Computed values

Within DFT-r2SCAN, ordered Mg₀.₂₅Zn₀.₇₅Te₀.₀₆₂₅S₀.₉₃₇₅ (R3m) is found to have a volumetric mass density of 3.72 g/cm3, an energy relative to competing phases of 34 meV atom⁻¹ and a cohesive energy (E_coh) of 3.30 eV/atom.
Within DFT-HSE06, LiScO₂ (R3̄m) is found to have a theoretical lowest direct bandgap of 6.52 eV.
Within G0W0 with the Bethe-Salpeter equation (from r2SCAN), HfSiO4 (I41/amd) is found to have a lowest zero-momentum exciton energy E_X (G0W0/BSE) of 7.40 eV and a theoretical excitonic binding energy entering the optical bandgap of 1.20 eV.
The (100) facet of NaUF₆ (Fm3̄m) was studied in r2SCAN+rVV10, where its valence band maximum below the vacuum level equals 6.9 eV.
FeCo3B4 (Pm) was studied in DFT-PBEsol, where its weighted surface energy γ̄ (Wulff shape) equals 2.984 J m-2, its fraction of the Wulff shape covered by the predominant {hkl} family equals 31 %, its flatness of the Wulff construction equals 1.08, its elongation of the equilibrium crystal shape equals 1.1, its sphericity of the Wulff shape equals 0.93 and its formation energy of a 5 nm nanoparticle equals -0.275 eV/atom.
Within DFT-r2SCAN, Cu₂CdSiSe₂S₂ (C2) is found to have a volume of 21 Å3/atom.
L12 MnNi3 (Pm-3m) was studied in DFT-r2SCAN, where its volumetric mass density equals 8.59 g/cm3, its energy relative to competing phases equals -33 meV atom⁻¹, its cohesive energy (E_coh) equals 4.50 eV/atom and its DOS(E_F) equals 0.44 per eV per atom.
Hf₂VFeAl₂ (Amm2) was studied in DFT-r2SCAN, where its volumetric mass density equals 8.77 g/cm3, its energy relative to competing phases equals 54 meV atom⁻¹, its cohesive energy (E_coh) equals 5.22 eV/atom and its DOS(E_F) equals 0.69 per eV per atom.